DFT results

Formula  Space group  Theory  Result  experiment
Na₃TbHfO₅  C2/m, no. 12  DFT (r2SCAN)  D_calc 6.23 g/cm^3; energy relative to competing phases 23 meV per atom  -
YIF8  P-1  r²SCAN+rVV10  D_calc 4.29 g/cm^3; energy relative to competing phases 35 meV per atom; cohesive energy per atom 4.11 eV atom⁻¹  -
HfZrSn₂O₆  Pc, no. 7  r²SCAN+rVV10  D_calc 7.23 g/cm^3; energy relative to competing phases 41 meV per atom; cohesive energy per atom 6.51 eV atom⁻¹  -
half-Heusler MgNiBi  -  DFT (r2SCAN)  D_calc 8.10 g/cm^3; energy relative to competing phases -32 meV per atom; Fermi-level density of states 0.48 per eV per atom  -
Y₃HfPt₄SnBi₃  P-43m, no. 215  DFT (r2SCAN)  D_calc 11.29 g/cm^3; cohesive energy per atom 5.39 eV atom⁻¹; Fermi-level density of states 0.01 per eV per atom  -
Ta₂Ir₅Si  P-4m2, no. 115  DFT (r2SCAN)  D_calc 18.22 g/cm^3; energy relative to competing phases 90 meV per atom; cohesive energy per atom 7.72 eV atom⁻¹; Fermi-level density of states 0.29 per eV per atom  -
MgGeO₃  C2/m, no. 12  DFT (r2SCAN)  D_calc 4.74 g/cm^3; energy relative to competing phases 91 meV per atom; cohesive energy per atom 5.08 eV atom⁻¹  MgGeO3 (ilmenite, R-3): density 4.97 g/cm³
ZrV₂O₅  P2₁/c, no. 14  r²SCAN+U+rVV10  D_calc 5.29 g/cm^3; energy relative to competing phases 27 meV per atom  -
LaAlGe₃  R3m, no. 160  DFT (r2SCAN)  D_calc 5.28 g/cm^3; cohesive energy per atom 4.29 eV atom⁻¹; Fermi-level density of states 0.064 per eV per atom  -
Li₂Mn₂F₇  P-1, no. 2  r²SCAN+U  D_calc 3.08 g/cm^3; energy relative to competing phases 47 meV per atom  -
Ga₇C  P1, no. 1  DFT (r2SCAN)  D_calc 5.61 g/cm^3; energy relative to competing phases 35 meV per atom; cohesive energy per atom 3.40 eV atom⁻¹; Fermi-level density of states 0.19 per eV per atom  -
CrReF7  C2221  r²SCAN+U+rVV10  D_calc 5.78 g/cm^3  -
Cr₂InAs₃  Pmm2, no. 25  r²SCAN+rVV10  D_calc 6.12 g/cm^3; energy relative to competing phases 106 meV per atom; cohesive energy per atom 3.51 eV atom⁻¹; Fermi-level density of states 0.25 per eV per atom  -
TiTa2O7  Imma  r²SCAN+rVV10  D_calc 6.58 g/cm^3; cohesive energy per atom 7.35 eV atom⁻¹  -
La3OsO7  Cmcm  DFT (r2SCAN)  D_calc 7.22 g/cm^3; cohesive energy per atom 6.58 eV atom⁻¹  -
InAs  P4₂/mnm, no. 136  r²SCAN+rVV10  D_calc 5.31 g/cm^3; cohesive energy per atom 3.14 eV atom⁻¹  InAs (F-43m): density 5.665 g/cm³, cohesive energy 3.1 eV per atom (298 K)
KTcO₃  Pm-3m, no. 221  DFT (r2SCAN)  D_calc 5.24 g/cm^3; energy relative to competing phases -1 meV per atom; cohesive energy per atom 4.93 eV atom⁻¹; Fermi-level density of states 0.28 per eV per atom  -
ScMg₂Si₂  P6₃/mmc, no. 194  DFT (r2SCAN)  D_calc 2.37 g/cm^3; energy relative to competing phases 156 meV per atom; cohesive energy per atom 3.67 eV atom⁻¹; Fermi-level density of states 0.17 per eV per atom  -
Mg₅O₃  P4/nmm, no. 129  DFT (r2SCAN)  D_calc 2.83 g/cm^3; energy relative to competing phases 30 meV per atom; cohesive energy per atom 4.33 eV atom⁻¹; Fermi-level density of states 0.10 per eV per atom  -
Y₂Zn₂Se₅  C222₁, no. 20  r²SCAN+rVV10  D_calc 4.99 g/cm^3; energy relative to competing phases 105 meV per atom; cohesive energy per atom 4.32 eV atom⁻¹  -
Cs₄CuGaTe₄  P-1, no. 2  r²SCAN+rVV10  D_calc 4.56 g/cm^3; energy relative to competing phases 55 meV per atom; cohesive energy per atom 2.97 eV atom⁻¹  -
VSn₄  Cmmm, no. 65  DFT (r2SCAN)  D_calc 7.04 g/cm^3; cohesive energy per atom 3.57 eV atom⁻¹; Fermi-level density of states 0.10 per eV per atom  -
LaTa₅N₄  Pmmm, no. 47  DFT (r2SCAN)  D_calc 13.31 g/cm^3; energy relative to competing phases 142 meV per atom; cohesive energy per atom 7.37 eV atom⁻¹; Fermi-level density of states 0.47 per eV per atom  -
IrB  I41md  DFT (r2SCAN)  D_calc 15.92 g/cm^3; energy relative to competing phases 42 meV per atom; cohesive energy per atom 6.88 eV atom⁻¹; Fermi-level density of states 0.36 per eV per atom  -